- dissociation of adsorbed RuO(Me-amd) into adsorbed RuO and adsorbed Me-amd on Ru(10-15), Me-amd: N,N'-dimethylacetamidinate: r2SCAN+rVV10//rev-vdW-DF2 (remark: this method puts whole depositions too far uphill) reaction energy at infinite separation of the adsorbed species -0.43 eV
- reaction MoCp(CO)2(NO)* + H* → Mo(CO)2(NO)* + CpH* on Mo(321): rev-vdW-DF2 (remark: this method puts whole depositions too far uphill) reaction energy at infinite separation of the adsorbed species 0.30 eV
- methyl-terminated amorphous SiO2 with residual OH (2.8 Si-CH3 and 1.4 OH per nm²), a model of SiOCH, reaction O-H* + Ru(tmm)(CO)3 → O-Ru(CO)3(tmm·H)* (Ru(tmm)(CO)3 = tricarbonyl(trimethylenemethane)ruthenium) at a full inhibitor layer of (dimethylamino)dimethyl(3,3,3-trifluoropropyl)silane (bound by SiMe2(C2H4CF3)(NMe2) + H* → SiC5H10F3* + C2H7N; 0.7 per nm²), slab cell with a surface area of 1.45 nm²: optB88-vdW//r2SCAN+rVV10 (remark: not checked against measurements; includes a rearrangement of the surface; one patch of a glass that a learned potential made; the slab may have a lower form) ΔE_rxn (separated reactants → adsorbed products) 0.34 eV